Simulation summary

[PBE0-D3(BJ)//ωB97X-D3(BJ)] gaseous SbCl3(py), name: trichloro(pyridine)antimony (remark: not checked against measurements): ionization energy without geometry relaxation = 9.16 eV, adiabatic ionization energy (AIE) = 8.47 eV, EA_vert = 0.40 eV, AEA (anion consists of loosely bound fragments) = 1.68 eV, vertical detachment energy of the anion (weakly bound fragments) = 3.73 eV
[ωB97X-D3(BJ)] the transition state of the gas-phase protolysis RuClF4 + HCl → RuCl2F3 + HF, quartet path: r_Ru–F (breaking bond) = 1.99 Å, Mayer bond order of the scissile ruthenium–fluorine bond = 0.54, r_H–Cl (breaking bond) = 1.46 Å, Mayer bond order of the scissile hydrogen–chlorine bond = 0.61, forming Ru–Cl bond length = 2.46 Å, Ru–Cl Mayer bond order (forming bond) = 0.62
[DD-PBE0 on HSE06 geometries] monoclinic ZrO2 [P21/c], La on Zr's site next to La on Zr's site, charge -1, spin 1/2, about C1 symmetry, nucleus: La with 7 O at 2.21 to 2.54 Å, part of the defect, 2.54 Å from the atom with the most spin (remark: this charge is never the stable one; the isotropic part lacks core polarization): isotropic HFCC for lanthanum-139 = 20.6 MHz, anisotropic ¹³⁹La hyperfine coupling constant b (A∥ = a + 2b) = 14.5 MHz
[LAK on r2SCAN geometries] BAs (F-43m) with Mg on 1.56% of the B sites (5.7×10²⁰ cm⁻³), periodic array of neutral dopants, at the undoped r2SCAN lattice, no spin-orbit coupling (remark: not checked against measurements): depth of EF below the valence-band edge for rigid undoped-host bands with the same hole count = 0.249 eV, D(EF) for rigid bands of the pure host at matched hole density = 3.6e+21 per eV per cm³